| compound | space group | system | functional | remark | result |
|---|---|---|---|---|---|
| amorphous Al2O3 film on amorphous In3GaZn2O8 | - | Al atom (bonded to 1 F at 1.73 Å and 3 O at 1.77 to 1.80 Å; bonded to the added F; 1.3 Å into the amorphous Al2O3 from the interface) at an O vacancy with added H and F (charge +2; 1.5 Å into the amorphous Al2O3 from the interface) in a stack | HSE06 ΔSCF | atoms' shifts narrowly missed their lab check; one small model of the interface; includes a wider rearrangement of the stack; the frozen core made Al's shifts 12% off in test molecules | core-level Al 2p binding-energy shift (relative to the mean line inside the amorphous Al2O3 without the defect) 1.29 eV |
| the gas-phase dissociation Ti(vinyl)(NMe2)3 → Ti(vinyl)(NMe2)2 + NMe2 | - | - | B2GP-PLYP-D3(BJ)//ωB97X-D3(BJ) | not checked against measurements | bond dissociation energy at 0 K 3.71 eV |
| monoclinic hafnium(IV) oxide | - | Ti atom occupying a Hf lattice site adjacent to the O vacancy, oxygen site having 3 hafnium neighbours, mean distance 2.08 Å, excess of spin-up over spin-down worth 0 μB at charge +2 and 1 μB at charge +1 | DD-r2SCAN | such values missed their lab check | relaxation energy (charge +2, from the geometry of charge +1) 1.08 eV; Huang Rhys factor (charge +2, from the geometry of charge +1) 20; effective phonon energy (charge +2, along the +2/+1 configuration coordinate) 48 meV; relaxation energy (charge +1, from the geometry of charge +2) 1.09 eV; Huang Rhys factor (charge +1, from the geometry of charge +2) 21; effective phonon energy (charge +1, along the +2/+1 configuration coordinate) 46 meV |
| NH2 on α-Al2O3(0001) after chlorination, with terminal Cl at 5.1/nm² and bridging OH at 5.1/nm² | - | adsorbed without dissociation, 0.73/nm² | rev-vdW-DF2//r2SCAN+rVV10 | not checked against measurements; at best metastable, as a reacted form is lower in r2SCAN+rVV10 | adsorption energy (negative if bound) -1.40 eV |
| monoclinic zirconium(IV) oxide | - | Cl atom occupying an O lattice site adjacent to the O vacancy, charge 0, spin 1/2, on the O site with 3 Zr at a mean 2.09 Å and the O site with 3 Zr at a mean 2.09 Å, about C1 symmetry, nucleus: Zr with 6 O at 2.03 to 2.32 Å and 1 Cl at 2.47 Å, 4.59 Å from the atom with the most spin | r2SCAN on HSE06 geometries | hardly checked against measurements for such a metal; the orbital term is left out, and may be large; the isotropic part lacks core polarization; in a test radical the isotropic part was over 25% off the all-electron value | axial ⁹¹Zr hyperfine coupling b (A∥ = a + 2b) -0.73 MHz |
| amorphous In-Ga-Zn-O (In:Ga:Zn = 2:3:1) | - | quenched sample no. 5, free of defects | LAK ΔSCF on r2SCAN geometries | such values missed their lab check; a learned potential made the glass | change in the mean binding-energy difference O 1s less In 3d (relative to crystalline In2O3) 0.25 eV; change in the mean binding-energy difference O 1s less Ga 2p (relative to crystalline β-Ga2O3) -0.24 eV; change in the mean binding-energy difference O 1s less Zn 2p (relative to crystalline ZnO) -0.27 eV |
| RP Ba4Hf3O10 | - | (001) film at +2% in-plane biaxial strain, SG Cmce, lattice vectors along the undistorted RP cell, a ≤ b | PBEsol | not checked against measurements; functionals give different space groups | lattice constant a 4.241 Å; lattice constant b 4.241 Å; lattice constant c 29.592 Å; volume per formula unit 266.10 Å³; mean bond angle at the anions that join octahedra 176.6 degrees |
| gas-phase dissociative ionization e⁻ + AsMe2(SiMe3) → AsMe(SiMe3)⁺ (rearranged) + CH3 + 2 e⁻ | - | - | r2SCAN-D4//ωB97X-D3(BJ) | not checked against measurements | thermochemical threshold energy at 0 K 9.65 eV |
| the reaction Rh(CH2CHCH2)(CO)2* → Rh(CH2CHCH)(CO)2* + H* on Si-terminated MnP-type RhSi(011) (axes b < a < c) precovered with 12.6 Si per nm² | - | 1.58 nm² cell | harmonic transition-state theory on r2SCAN+rVV10//rev-vdW-DF2 | the same calculation in rev-vdW-DF2 missed its lab check on clean surfaces' barriers; the surface itself rearranges; the search may have missed a lower arrangement of the layer; may be too fast, as any rise to the separated fragments isn't counted | log10 of the reaction probability per collision from the gas (300 °C) 0.0 |
| bare Ge(100), with buckled dimers (p(2×2)) | - | C atom (bonded to H and 2 C) of intact adsorbed pyrrole, coverage 0.78 per nm² | HSE06 ΔSCF on r2SCAN+rVV10 geometries | less sure, as electrons probably drifted into a level that the hole pulls down | core-level C 1s binding energy (from the vacuum level of the adsorbate-free surface, calibrated to one measured line) 289.59 eV |
| low-cristobalite SiO2(101) with surface fluorine at an areal density of 4.9 nm⁻² | - | surface F atom (bonded to Si, and to Zr of the adsorbate; 0.5 Å below the adsorbate-free surface's top heavy atom) beside intact adsorbed Zr(NMe2)4, θ = 0.61 nm⁻² | HSE06 ΔSCF on r2SCAN+rVV10 geometries | its lab check passed, but had no case like this; at best metastable, as a reacted form is lower | core-level F 1s binding energy (from the vacuum level of the adsorbate-free surface, calibrated to one measured line) 691.51 eV |
| amorphous In-Ga-Zn oxide (In:Ga:Zn = 3:2:1) | - | Ga atom (bonded to 5 O at 1.84 to 2.19 Å), defect-free, quenched sample 7 | r2SCAN with semicore states | such values missed their lab check; a learned potential made the glass; the sign means little, as η is near 1 | quadrupole coupling C_Q of ⁷¹Ga -19.1 MHz |
| hexagonal niobium disilicide | P6222 | Rh diffusion by exchange with a vacancy, Si sublattice, paired with V_Si, rich limits at the elemental references or the onset of spontaneous vacancy formation, other compounds not considered | RPBE on r2SCAN geometries | the same calculation in r2SCAN missed its lab check; diffusion in real samples may be far faster | activation energy of diffusion with equilibrium vacancies (Nb-rich) 1.96 eV; activation energy of diffusion with equilibrium vacancies (Si-rich) 2.75 eV |
| homogeneous gas-phase protolytic reaction between Rh(CH2CHCH2)3 and PH3 producing Rh(CH2CHCH2)2(PH2) and CH3CHCH2 | - | - | transition-state theory with Eckart tunneling on r2SCAN-D4//ωB97X-D3(BJ) | the same calculation in ωB97M-V missed its lab check on rates | log10 of the rate constant in cm³ molecule⁻¹ s⁻¹ (100 °C, high-pressure limit) -16.2; log10 of the rate constant in cm³ molecule⁻¹ s⁻¹ (200 °C, high-pressure limit) -15.9; log10 of the rate constant in cm³ molecule⁻¹ s⁻¹ (300 °C, high-pressure limit) -15.5; log10 of the rate constant in cm³ molecule⁻¹ s⁻¹ (400 °C, high-pressure limit) -15.3 |
| amorphous In-Zn oxide (In:Zn = 2:1) | - | In atom (neighbours O at 2.01, 2.07, 2.11 and 2.44 Å; H at 1.82 Å; nearest metal Zn at 2.97 Å; 1.82 Å from the defect) at an O vacancy holding one H (charge 0; as H on metal; the missing O was bonded to 3 In; nearest metals In at 2.1 Å, In at 2.2 Å, In at 2.8 Å, In at 2.9 Å and In at 3.5 Å) | r2SCAN | a learned potential made the glass; the structure isn't a minimum in HSE06; this form is never the stable one in HSE06 | net s spin on the atom (in its PAW sphere) 0.002 electrons; net p spin on the atom (in its PAW sphere) 0.003 electrons; net d spin on the atom (in its PAW sphere) 0.001 electrons |
| interstitial F near the interface of amorphous Al2O3 on amorphous InGaZn4O7 | - | 5.3 Å into the amorphous Al2O3 from interface 1, bonded to 2 Al at charge +1, bonded to 1 Al at charge -1, Fermi level at the VBM of amorphous InGaZn4O7, against F2 molecules | r2SCAN | one site in one model; its depth differs with its charge; not checked against measurements | formation energy (charge -1) -0.81 eV |
| short-circuited capacitor of tetragonal P4mm PbZr0.5Ti0.5O3(001) with TiC(001) electrodes | - | 16 cation planes thick, ending in (Zr,Ti)O2 below and PbO above, ordered alloy, rock-salt TiC strained to fit the film, abrupt single-domain model, at the top electrode | LDA on r2SCAN+rVV10 geometries | the same calculation in r2SCAN+rVV10 missed its lab check; the electrode is strained by up to 7.7%; carriers spilled into the film in r2SCAN+rVV10, so barriers and fields reflect a pinned band edge, not the interface; includes any change in the interface's bonding | change in the electron barrier on polarization switching (pointing away from the electrode minus toward it) 1.47 eV |
| Zn replacing Hf near the interface of an amorphous HfO2 layer on amorphous InGaZn4O7 | - | d = 1.1 Å from interface 2 into a-HfO2, local coordination 6 × O | r2SCAN | one site in one model; a metastable level in HSE06; not converged with the cell's size; the same calculation in HSE06 missed its lab check | transition level above valence band of amorphous InGaZn4O7 (-1/-2) 0.43 eV |
| P-4m2 GaAlAs2 with 6.8×10²⁰ Si atoms/cm³ occupying 3.12% of the As positions | - | periodically doped ordered alloy, neutral impurities, r2SCAN cell parameters from before doping, excluding SOC | TASK on r2SCAN geometries | not checked against measurements | Fermi level below the valence band edge 0.176 eV; Fermi level below the conduction band edge 2.100 eV |
| dissociation step *CHCCHCHCO → *CHCHCCH + *CO on the (100) facet of Ir | - | - | RPBE//rev-vdW-DF2 | - | activation barrier from the adsorbed reactant 0.34 eV |
| beta-trisilicon tetranitride | - | B atom occupying a Si lattice site adjacent to a Si-on-N antisite defect, charge +1, spin 1/2, on the N site with 3 Si at a mean 1.73 Å, about C1 symmetry, nucleus: Si with 4 N at 1.71 to 1.86 Å, 2.83 Å from the atom with the most spin | DD-PBE0 on HSE06 geometries | the isotropic part lacks core polarization | isotropic ²⁹Si hyperfine coupling a -15.8 MHz; axial ²⁹Si hyperfine coupling b (A∥ = a + 2b) -1.28 MHz |
| surface reaction SiH2Cl2* → SiH2Cl* + Cl* on silicon-terminated NiSi2(111) precovered with 1.7 PF3/nm² | - | surface cell area 1.15 nm² | harmonic transition-state theory on r2SCAN+rVV10//rev-vdW-DF2 | the same calculation in rev-vdW-DF2 missed its lab check on clean surfaces' barriers; any barrier to entering the layer is left out; only an estimate, as no saddle converged | log10 of the reaction probability per collision from the gas (300 °C, if the layer doesn't block it) -5.6 |
| zinc-blende cadmium(II) telluride | F-43m | Cu in an interstitial position | DD-RSH-CAM | a lower state may be missing; this method missed its lab check | highest stable charge 1 e; lowest stable charge 0.00 e |
| Ru(CO)5(ads) → Ru(CO)4(ads) + CO(ads) on RuAl(100) (Al termination, H precoverage 16.1 nm⁻²) | - | surface cell area 1.61 nm² | r2SCAN+rVV10//rev-vdW-DF2 | the same calculation in rev-vdW-DF2 missed its lab check on clean surfaces' barriers | activation barrier from the adsorbed reactant 1.20 eV; energy of the transition state less that on the clean surface, both relative to the gas -0.16 eV |